Computed values

Crystal & Space group & System & expt. & Method & Remark & Result \\
\hline
Lu$_4$IrAuAg$_2$ & R$\bar{3}$m, No. 166 & - & - & DFT-r2SCAN & - & electronic density of states near the Fermi level (within about 0.2 eV) 0.532 states/eV per atom \\
Y2TaNbO8 & C2 & +2% biaxial strain in the (001) plane & - & DFT-PBEsol & doubtful & m$_e$* 3.53 m_e \\
Ni$_3$Cu$_3$Sn$_2$ & R3m, No. 160 & at a pressure of 3 GPa & - & r²SCAN+rVV10 & - & electronic density of states near the Fermi level (within about 0.2 eV) 0.426 states/eV per atom \\
IrCo$_3$ & Pm$\bar{3}$m, No. 221 & - & - & DFT-r2SCAN & doubtful; without LO-TO splitting & maximum zone-center phonon frequency (no LO-TO splitting) 236 cm⁻¹ \\
TaSiC2 & P3m1 & -0.5% biaxial strain in the (0001) plane & - & DFT-PBEsol & - & out-of-plane strain normal to (0001) 0.321 % \\
orthorhombic SiSe$_2$ & - & biaxial ε$_∥$ = +3%, (100) plane & unstrained SiSe2 (phase not stated): band gap = 2.4 eV & GLLB-SC & - & calculated VBM–CBM gap 3.34 eV \\
Na5PF2 & P4/mmm & at 6 GPa & - & r²SCAN+D3(BJ) & doubtful & electronic density of states near the Fermi level (within about 0.2 eV) 0.066 states/eV per atom \\
AgInAsCl & P3m1, No. 156 & biaxial ε$_∥$ = +1%, (0001) plane & - & r²SCAN+rVV10 & - & volume per atom 27.9 Å3/atom \\
Mo3InSe3 & P63/m & - & band gap = 0 eV (a metal, no gap) & DFT (LDA) & - & calculated VBM–CBM gap 0.00 eV \\
ordered Hf$_{0.25}$Zr$_{0.25}$Ti$_{0.5}$Si & Pm, No. 6 & biaxial ε$_∥$ = +1.5%, (010) plane & - & DFT-PBEsol & - & electronic density of states near the Fermi level (within about 0.2 eV) 0.311 states/eV per atom; E(ε) − E(0) 5.890 meV/atom; ⟨σ$_∥$⟩ (tension positive) 4.018 GPa \\
LuCu$_6$Al$_6$ & Immm, No. 71 & - & - & PET-OMAD-S (machine-learned potential) & - & heat of formation -0.34 eV per atom \\
L21 Ru$_2$FeSn & - & - & - & SevenNet-l3i5 (machine-learned potential) & without LO-TO splitting & maximum zone-center phonon frequency (no LO-TO splitting) 214 cm⁻¹ \\